amorphous germanium-selenium-sulfur (33 at.% Ge, 34 at.% Se and 33 at.% S); r2SCAN with HSE06's shift (remark: a learned potential made the glass); real part of the refractive index at 1550 nm: 2.220
a-Al$_{37.6}$Hf$_2$O$_{60.4}$; r2SCAN+rVV10 (remark: a learned potential made the glass); mass density: 3.628 g/cm3; tensile modulus: 171 GPa; average cation CN: 4.72; average bond length: 1.831 Å; formation energy per atom (E$_{form}$): -3.25 eV per atom
amorphous germanium-antimony-tellurium (14 at.% Ge, 22 at.% Sb and 64 at.% Te); r2SCAN with HSE06's shift (remark: a learned potential made the glass; this method failed a lab check: Tauc gap, between like materials); calculated optical band gap (Tauc): 0.526 eV
amorphous indium-silicon-selenium (19 at.% In, 17 at.% Si and 64 at.% Se); r2SCAN+rVV10 (remark: a learned potential made the glass); mass density: 4.292 g/cm3; tensile modulus: 20.4 GPa; mean coordination: 3.07; average bond length: 2.501 Å; formation energy per atom (E$_{form}$): -0.478 eV per atom
amorphous Ga28Ge16Te56; DFT (r2SCAN) (remark: a learned potential made the glass); dielectric constant κ (static): 19.4
amorphous germanium-silicon-arsenic-tellurium-selenium (18 at.% Ge, 11 at.% Si, 27 at.% As, 21.6 at.% Te and 22.4 at.% Se); r2SCAN+D3 (remark: a learned potential made the glass); formation energy per atom (ΔE$_f$): -0.0383 eV per atom
a-Si$_{18.9}$Zr$_{8.6}$Ca$_{5.7}$B$_{2.5}$O$_{64.3}$; r2SCAN+rVV10 (remark: a learned potential made the glass); mass density: 3.166 g/cm3; tensile modulus: 73.7 GPa; average cation CN: 4.71; average bond length: 1.914 Å; formation energy per atom (E$_{form}$): -3.16 eV per atom
amorphous germanium-arsenic-selenium (22 at.% Ge, 47 at.% As and 31 at.% Se); DFT (r2SCAN) (remark: a learned potential made the glass); dielectric constant κ (static): 15.0
amorphous Ti80Sr13Zr7 oxide; r2SCAN+rVV10 (remark: a learned potential made the glass); mass density: 4.150 g/cm3; tensile modulus: 107 GPa; average cation CN: 6.01; average bond length: 2.082 Å; formation energy per atom (E$_{form}$): -3.37 eV per atom
a-Si$_{24}$Al$_{8.8}$Zr$_{5.3}$O$_{42.1}$N$_{19.8}$; r2SCAN with HSE06's shift (remark: a learned potential made the glass); calculated optical band gap (Tauc): 4.45 eV; real part of the refractive index at 633 nm: 1.803
amorphous germanium-antimony-selenium (13 at.% Ge, 46 at.% Sb and 41 at.% Se); r2SCAN+rVV10 (remark: a learned potential made the glass); mass density: 5.349 g/cm3; tensile modulus: 24.1 GPa; mean coordination: 2.82; average bond length: 2.670 Å; formation energy per atom (E$_{form}$): -0.0658 eV per atom
amorphous Hf38Zr29La21Mg12 oxide; DFT (r2SCAN) (remark: a learned potential made the glass); dielectric constant κ (static): 22.1
amorphous zinc indium silicon oxide (In/(Zn+In+Si) = 0.38, Si/(Zn+In+Si) = 0.2); r2SCAN+rVV10 (remark: a learned potential made the glass); mass density: 5.450 g/cm3; tensile modulus: 89.8 GPa; average cation CN: 4.69; average bond length: 2.002 Å; formation energy per atom (E$_{form}$): -1.98 eV per atom
a-Zr$_{28}$Ti$_{5.3}$O$_{66.7}$; DFT (r2SCAN) (remark: a learned potential made the glass); dielectric constant κ (static): 24.7
a-Si$_{30.8}$Al$_3$O$_{66.2}$; r2SCAN with HSE06's shift (remark: a learned potential made the glass); calculated optical band gap (Tauc): 7.50 eV; real part of the refractive index at 633 nm: 1.478
amorphous Nb77Ga23 oxide; r2SCAN+rVV10 (remark: a learned potential made the glass); mass density: 4.214 g/cm3; tensile modulus: 67.3 GPa; average cation CN: 5.28; average bond length: 1.936 Å; formation energy per atom (E$_{form}$): -2.68 eV per atom
amorphous Ge31Se69; r2SCAN with HSE06's shift (remark: a learned potential made the glass); real part of the refractive index at 1550 nm: 2.465
a-Si$_{36.8}$O$_{42.3}$N$_{20.9}$; hybrid DFT (HSE06) (remark: a learned potential made the glass); calculated E$_{gap}$ (incl. tail states): 4.90 eV
amorphous tungsten-aluminum-silicon alloy (65 at.% W, 6 at.% Al and 29 at.% Si); DFT (r2SCAN) (remark: a learned potential made the glass); mass density: 14.15 g/cm3; mean coordination: 12.2; average bond length: 2.785 Å; formation energy per atom (E$_{form}$): 0.140 eV per atom
amorphous Sn37Zn33Si30 oxide; r2SCAN with HSE06's shift (remark: a learned potential made the glass); real part of the refractive index at 633 nm: 1.845
amorphous Hf72Sr13Ti8Al7 oxide; r2SCAN with HSE06's shift (remark: a learned potential made the glass); calculated optical band gap (Tauc): 4.60 eV; real part of the refractive index at 633 nm: 2.045
a-Hf$_{19.6}$Ta$_{7.3}$Al$_{6.3}$O$_{66.8}$; DFT (r2SCAN) (remark: a learned potential made the glass); dielectric constant κ (static): 17.0
a-Ge$_2$Te$_3$Se$_5$; r2SCAN with HSE06's shift (remark: a learned potential made the glass); real part of the refractive index at 1550 nm: 3.016
a-Hf$_{13}$Zr$_{13}$Ti$_{7.3}$O$_{66.7}$; r2SCAN+rVV10 (remark: a learned potential made the glass); mass density: 6.832 g/cm3; tensile modulus: 151 GPa; average cation CN: 6.38; average bond length: 2.089 Å; formation energy per atom (E$_{form}$): -3.61 eV per atom